Simulation summary

Formula & Case & Functional & Remark & Result \\
\hline
the aqueous oxidation of the Si-Si bond of SiF2-Si on an edge of a ten-atom cage cut from silicon and capped with H, as on a (100) face (a cluster model of silicon) by peracetic acid & 3 further explicit waters, etchant at 1 mol/L, multistep oxidation & ωB97M-V/SMD//B3LYP-D4 & this method missed its lab check; the change with temperature is unreliable & overall free-energy barrier ΔG‡ (80 °C, largest climb from the reactants or any earlier minimum) 61.6 kJ mol⁻¹; log10 k (Eyring, per bond, k in s⁻¹, 80 °C, 1 M etchant) 3.8 \\
aqueous reaction of HF with Si(NH$_{2}$)$_{3}$–NHSiF$_{3}$ (a molecular model of silicon nitride) to cleave the Si–N linkage & 3 added explicit waters, c(etchant) = 1 mol/L, along the associative path & ωB97M-V/SMD//B3LYP-D4 & this method missed its lab check; the change with temperature is unreliable; probably overstates the barrier, as another protonated group would leave first; ωB97M-V's Si-N barriers are far below those from measured etch rates & overall free-energy barrier ΔG‡ (80 °C, largest climb from the reactants or any earlier minimum) 88.2 kJ mol⁻¹; log10 k (Eyring, per bond, k in s⁻¹, 80 °C, 1 M etchant) -0.2 \\
Si-Ge bond-breaking step in wet etching of SiGe (modeled by the SiH$_{2}$F-GeH$_{3}$ cluster) by liquid water & 3 additional explicit water molecules, pure water, associative mechanism & ωB97M-V/SMD//B3LYP-D4 & this method missed its lab check; the change with temperature is unreliable; ωB97M-V's barriers for Ge and SiGe are far above those from measured etch rates & overall free-energy barrier ΔG‡ (80 °C, largest climb from the reactants or any earlier minimum) 78.0 kJ mol⁻¹; log10 of the pseudo-first-order Eyring rate constant per bond in s⁻¹ at 80 °C in pure water 1.3; overall free-energy barrier ΔG‡ (160 °C, largest climb from the reactants or any earlier minimum) 92.3 kJ mol⁻¹; log10 of the pseudo-first-order Eyring rate constant per bond in s⁻¹ at 160 °C in pure water 1.8 \\
Ge–Si bond scission in aqueous Ge(SiH$_{3}$)(OH)$_{2}$-SiH$_{3}$, a molecular model of SiGe, by H2O with the aid of H$_{3}$PO$_{4}$ & 3 more waters included explicitly, 1 mol dm⁻³ etchant, proceeds directly with no adduct & ωB97M-V/SMD//B3LYP-D4 & this method missed its lab check; the change with temperature is unreliable; a lower path may exist; ωB97M-V's barriers for Ge and SiGe are far above those from measured etch rates & overall free-energy barrier ΔG‡ (80 °C, largest climb from the reactants or any earlier minimum) 187.1 kJ mol⁻¹; log10 k (Eyring, per bond, k in s⁻¹, 80 °C, 1 M etchant) -14.8; overall free-energy barrier ΔG‡ (160 °C, largest climb from the reactants or any earlier minimum) 205.5 kJ mol⁻¹; log10 k (Eyring, per bond, k in s⁻¹, 160 °C, 1 M etchant) -11.8 \\
HF$_{2}$⁻-induced rupture of the Ge–H bond of GeF$_{3}$-H in aqueous media & 3 added explicit waters, c(etchant) = 1 mol/L, along the associative path & ωB97M-V/SMD//B3LYP-D4 & this method missed its lab check; the change with temperature is unreliable; ωB97M-V's barriers for Ge and SiGe are far above those from measured etch rates & overall free-energy barrier ΔG‡ (80 °C, largest climb from the reactants or any earlier minimum) 57.2 kJ mol⁻¹; log10 k (Eyring, per bond, k in s⁻¹, 80 °C, 1 M etchant) 4.4 \\
aqueous cleavage of the Sn-O bond of Sn(OH)3-OGa(OH)2(H2O) (a cluster model of an oxide of In, Ga, Zn or Sn, such as IGZO or ITO) by oxalic acid & 3 extra explicit H2O, [etchant] = 1 M, incoming ligand coordinates to the metal first & ωB97M-V/SMD//B3LYP-D4 & this method missed its lab check; the change with temperature is unreliable; the metal has fewer neighbors than in many solids, so may react far more easily than its film; the metal may hold too few waters; ωB97M-V's barriers on metals are below measured ones; forms with a further bridge, which can be much lower, were left out & overall free-energy barrier ΔG‡ (80 °C, largest climb from the reactants or any earlier minimum) 56.9 kJ mol⁻¹; log10 k (Eyring, per bond, k in s⁻¹, 80 °C, 1 M etchant) 4.4 \\
aqueous cleavage of the Zn-O bond of Zn(OH)(H2O)2-OIn(OH)2(H2O) (a cluster model of an oxide of In, Ga, Zn or Sn, such as IGZO or ITO) by H2O2 (keeping its O-O bond) & 3 extra explicit H2O, [etchant] = 1 M, incoming ligand coordinates to the metal first & ωB97M-V/SMD//B3LYP-D4 & this method missed its lab check; the change with temperature is unreliable; the metal has fewer neighbors than in many solids, so may react far more easily than its film; the metal may hold too few waters; ωB97M-V's barriers on metals are below measured ones; forms with a further bridge, which can be much lower, were left out & overall free-energy barrier ΔG‡ (80 °C, largest climb from the reactants or any earlier minimum) 38.2 kJ mol⁻¹; log10 k (Eyring, per bond, k in s⁻¹, 80 °C, 1 M etchant) 7.2 \\
aqueous cleavage of the Si-O bond of Si(CH3)3-OSi(OH)3 (a cluster model of a silylated oxide or low-k film) by HF2⁻ with NH4⁺ & direct reaction with 1 M pre-associated etchant without forming an adduct, 3 extra explicit solvent waters & ωB97M-V/SMD//B3LYP-D4 & this method missed its lab check; the change with temperature is unreliable & overall free-energy barrier ΔG‡ (80 °C, largest climb from the reactants or any earlier minimum) 86.4 kJ mol⁻¹; common logarithm of the transition-state theory (TST) rate per bond per second with 1 molar pre-associated etchant at 80 °C 0.1 \\
wet-etch step in which HF in water breaks the Mo-O bond of the MoO$_{3}$ cluster model MoO$_{2}$(OH)-OMoO$_{2}$OH & 3 extra explicit H2O, [etchant] = 1 M, incoming ligand coordinates to the metal first & ωB97M-V/SMD//B3LYP-D4 & this method missed its lab check; the change with temperature is unreliable; the metal has fewer neighbors than in many solids, so may react far more easily than its film; the metal may hold too few waters; ωB97M-V's barriers on metals are below measured ones; forms with a further bridge, which can be much lower, were left out & overall free-energy barrier ΔG‡ (80 °C, largest climb from the reactants or any earlier minimum) 68.3 kJ mol⁻¹; log10 k (Eyring, per bond, k in s⁻¹, 80 °C, 1 M etchant) 2.8 \\
wet-etch step in which HF in water breaks the Si-O bond of the SiO$_{2}$ cluster model Si(OH)$_{2}$F-OSi(OH)$_{3}$ & 3 added explicit waters, c(etchant) = 1 mol/L, along the associative path & ωB97M-V/SMD//B3LYP-D4 & this method missed its lab check; the change with temperature is unreliable & overall free-energy barrier ΔG‡ (80 °C, largest climb from the reactants or any earlier minimum) 49.3 kJ mol⁻¹; log10 k (Eyring, per bond, k in s⁻¹, 80 °C, 1 M etchant) 5.6 \\
aqueous cleavage of the Si-O bond of Si(OH)3-OCH3 (a cluster model of deposited SiO2) by HF & 3 added explicit waters, c(etchant) = 1 mol/L, along the associative path & ωB97M-V/SMD//B3LYP-D4 & this method missed its lab check; the change with temperature is unreliable & overall free-energy barrier ΔG‡ (80 °C, largest climb from the reactants or any earlier minimum) 74.4 kJ mol⁻¹; log10 k (Eyring, per bond, k in s⁻¹, 80 °C, 1 M etchant) 1.9 \\
the aqueous cleavage of the Si-Ge bond of SiH2(GeH3)-GeH3 (a cluster model of SiGe) by HF with acetic acid & 3 further explicit waters, etchant at 1 mol/L, its parts already together, associative path & ωB97M-V/SMD//B3LYP-D4 & this method missed its lab check; the change with temperature is unreliable; ωB97M-V's barriers for Ge and SiGe are far above those from measured etch rates & overall free-energy barrier ΔG‡ (80 °C, largest climb from the reactants or any earlier minimum) 99.8 kJ mol⁻¹; common logarithm of the transition-state theory (TST) rate per bond per second with 1 molar pre-associated etchant at 80 °C -1.9 \\
aqueous reaction of NH$_{3}$ with Si(NH$_{2}$)$_{3}$–NHSiH$_{3}$ (a molecular model of silicon nitride) to cleave the Si–N linkage & 3 added explicit waters, c(etchant) = 1 mol/L, along the associative path & ωB97M-V/SMD//B3LYP-D4 & this method missed its lab check; the change with temperature is unreliable; ωB97M-V's Si-N barriers are far below those from measured etch rates & overall free-energy barrier ΔG‡ (80 °C, largest climb from the reactants or any earlier minimum) 122.6 kJ mol⁻¹; log10 k (Eyring, per bond, k in s⁻¹, 80 °C, 1 M etchant) -5.3 \\
wet-etch step in which HBr in water breaks the W-O bond of the WO$_{3}$ cluster model WO$_{2}$(OH)-OWO$_{2}$OH & 3 more waters included explicitly, 1 mol dm⁻³ etchant with its components already associated, metal first takes up the new ligand & ωB97M-V/SMD//B3LYP-D4 & this method missed its lab check; the change with temperature is unreliable; the metal has fewer neighbors than in many solids, so may react far more easily than its film; the metal may hold too few waters; ωB97M-V's barriers on metals are below measured ones; forms with a further bridge, which can be much lower, were left out & overall free-energy barrier ΔG‡ (80 °C, largest climb from the reactants or any earlier minimum) 43.6 kJ mol⁻¹; common logarithm of the transition-state theory (TST) rate per bond per second with 1 molar pre-associated etchant at 80 °C 6.4 \\
H$_{3}$PO$_{4}$-promoted Si–N hydrolysis of the silicon nitride model cluster Si(NHSiH$_{3}$)F$_{2}$-NHSiH$_{3}$ in water & 3 added explicit waters, c(etchant) = 1 mol/L, along the associative path & ωB97M-V/SMD//B3LYP-D4 & this method missed its lab check; the change with temperature is unreliable; ωB97M-V's Si-N barriers are far below those from measured etch rates & overall free-energy barrier ΔG‡ (80 °C, largest climb from the reactants or any earlier minimum) 64.0 kJ mol⁻¹; log10 k (Eyring, per bond, k in s⁻¹, 80 °C, 1 M etchant) 3.4; overall free-energy barrier ΔG‡ (160 °C, largest climb from the reactants or any earlier minimum) 68.4 kJ mol⁻¹; log10 k (Eyring, per bond, k in s⁻¹, 160 °C, 1 M etchant) 4.7 \\
H$_{3}$O⁺-mediated Si–C bond hydrolysis in SiF$_{3}$–CH$_{3}$ (low-k SiCOH cluster model) in aqueous solution & 4 added explicit waters, c(etchant) = 1 mol/L, along the associative path & ωB97M-V/SMD//B3LYP-D4 & this method missed its lab check; the change with temperature is unreliable; probably too high, as the hydronium must stay beside the bond & overall free-energy barrier ΔG‡ (80 °C, largest climb from the reactants or any earlier minimum) 181.8 kJ mol⁻¹; log10 k (Eyring, per bond, k in s⁻¹, 80 °C, 1 M etchant) -14.0; overall free-energy barrier ΔG‡ (160 °C, largest climb from the reactants or any earlier minimum) 198.1 kJ mol⁻¹; log10 k (Eyring, per bond, k in s⁻¹, 160 °C, 1 M etchant) -10.9 \\
Al-N bond-breaking step in wet etching of AlN (modeled by the Al(OH)$_{2}$(H$_{2}$O)-NHAl(OH)$_{2}$(H$_{2}$O) cluster) by liquid water & hydrolytic cleavage in neat water with 3 additional explicit waters & ωB97M-V/SMD//B3LYP-D4 & this method missed its lab check; the change with temperature is unreliable; the metal has fewer neighbors than in many solids, so may react far more easily than its film; the metal may hold too few waters; ωB97M-V's barriers on metals are below measured ones; forms with a further bridge, which can be much lower, were left out & overall free-energy barrier ΔG‡ (80 °C, largest climb from the reactants or any earlier minimum) 62.4 kJ mol⁻¹; log10 of the pseudo-first-order Eyring rate constant per bond in s⁻¹ at 80 °C in pure water 3.6; overall free-energy barrier ΔG‡ (160 °C, largest climb from the reactants or any earlier minimum) 74.2 kJ mol⁻¹; log10 of the pseudo-first-order Eyring rate constant per bond in s⁻¹ at 160 °C in pure water 4.0 \\
hydrolytic cleavage of the gallium–phosphorus bond of the GaP model compound Ga(OH)$_{2}$(H$_{2}$O)-PH$_{2}$ by H$_{3}$O⁺ in aqueous acid & hydrolysis in 1 M etchant with 3 extra explicit solvent waters & ωB97M-V/SMD//B3LYP-D4 & this method missed its lab check; the change with temperature is unreliable; the metal has fewer neighbors than in many solids, so may react far more easily than its film; the metal may hold too few waters; ωB97M-V's barriers on metals are below measured ones & overall free-energy barrier ΔG‡ (80 °C, largest climb from the reactants or any earlier minimum) 67.6 kJ mol⁻¹; log10 k (Eyring, per bond, k in s⁻¹, 80 °C, 1 M etchant) 2.9; overall free-energy barrier ΔG‡ (160 °C, largest climb from the reactants or any earlier minimum) 82.8 kJ mol⁻¹; log10 k (Eyring, per bond, k in s⁻¹, 160 °C, 1 M etchant) 3.0 \\
breaking of the Ga-O bond in a cluster model of Ga$_{2}$O$_{3}$, Ga(OH)F(H$_{2}$O)-OGa(OH)$_{2}$(H$_{2}$O), by HF with H$_{3}$O⁺ participation in the aqueous phase & 3 more waters included explicitly, 1 mol dm⁻³ etchant with its components already associated, metal first takes up the new ligand & ωB97M-V/SMD//B3LYP-D4 & this method missed its lab check; the change with temperature is unreliable; the metal has fewer neighbors than in many solids, so may react far more easily than its film; the metal may hold too few waters; ωB97M-V's barriers on metals are below measured ones; forms with a further bridge, which can be much lower, were left out & overall free-energy barrier ΔG‡ (80 °C, largest climb from the reactants or any earlier minimum) 48.8 kJ mol⁻¹; common logarithm of the transition-state theory (TST) rate per bond per second with 1 molar pre-associated etchant at 80 °C 5.6 \\
hydrolytic cleavage of the germanium–oxygen bond of the GeO$_{2}$ model compound GeCl$_{3}$-OGeH$_{3}$ by H$_{3}$O⁺ in aqueous acid & 3 added explicit waters, c(etchant) = 1 mol/L, along the associative path & ωB97M-V/SMD//B3LYP-D4 & this method missed its lab check; the change with temperature is unreliable & overall free-energy barrier ΔG‡ (80 °C, largest climb from the reactants or any earlier minimum) 78.8 kJ mol⁻¹; log10 k (Eyring, per bond, k in s⁻¹, 80 °C, 1 M etchant) 1.2; overall free-energy barrier ΔG‡ (160 °C, largest climb from the reactants or any earlier minimum) 96.3 kJ mol⁻¹; log10 k (Eyring, per bond, k in s⁻¹, 160 °C, 1 M etchant) 1.3 \\
wet-etch step in which H$_{3}$PO$_{4}$ in water breaks the Ge-Te bond of the GeTe cluster model GeH$_{2}$(OH)-TeGeH$_{3}$ & 3 more waters included explicitly, 1 mol dm⁻³ etchant, proceeds directly with no adduct & ωB97M-V/SMD//B3LYP-D4 & this method missed its lab check; the change with temperature is unreliable; the vibrations don't confirm a saddle & overall free-energy barrier ΔG‡ (80 °C, largest climb from the reactants or any earlier minimum) 86.1 kJ mol⁻¹; log10 k (Eyring, per bond, k in s⁻¹, 80 °C, 1 M etchant) 0.1; overall free-energy barrier ΔG‡ (160 °C, largest climb from the reactants or any earlier minimum) 104.5 kJ mol⁻¹; log10 k (Eyring, per bond, k in s⁻¹, 160 °C, 1 M etchant) 0.4 \\
aqueous cleavage of the Si-N bond of Si(NH2)3-NH2 (a cluster model of silicon nitride) by NH2OH (by its O) & 3 added explicit waters, c(etchant) = 1 mol/L, along the associative path & ωB97M-V/SMD//B3LYP-D4 & this method missed its lab check; the change with temperature is unreliable; ωB97M-V's Si-N barriers are far below those from measured etch rates & overall free-energy barrier ΔG‡ (80 °C, largest climb from the reactants or any earlier minimum) 73.2 kJ mol⁻¹; log10 k (Eyring, per bond, k in s⁻¹, 80 °C, 1 M etchant) 2.0 \\
the aqueous cleavage of the Si-H bond of SiH(SiH3)2-H (a cluster model of silicon) by HF with H3O⁺ & 3 further explicit waters, etchant at 1 mol/L, its parts already together, direct path with no adduct & ωB97M-V/SMD//B3LYP-D4 & this method missed its lab check; the change with temperature is unreliable & overall free-energy barrier ΔG‡ (80 °C, largest climb from the reactants or any earlier minimum) 111.3 kJ mol⁻¹; common logarithm of the transition-state theory (TST) rate per bond per second with 1 molar pre-associated etchant at 80 °C -3.6 \\
H$_{3}$PO$_{4}$-promoted Si–N hydrolysis of the silicon nitride model cluster Si(OH)$_{2}$F-NHSiH$_{3}$ in water & 3 added explicit waters, c(etchant) = 1 mol/L, along the associative path & ωB97M-V/SMD//B3LYP-D4 & this method missed its lab check; the change with temperature is unreliable; ωB97M-V's Si-N barriers are far below those from measured etch rates & overall free-energy barrier ΔG‡ (80 °C, largest climb from the reactants or any earlier minimum) 56.9 kJ mol⁻¹; log10 k (Eyring, per bond, k in s⁻¹, 80 °C, 1 M etchant) 4.4; overall free-energy barrier ΔG‡ (160 °C, largest climb from the reactants or any earlier minimum) 75.2 kJ mol⁻¹; log10 k (Eyring, per bond, k in s⁻¹, 160 °C, 1 M etchant) 3.9 \\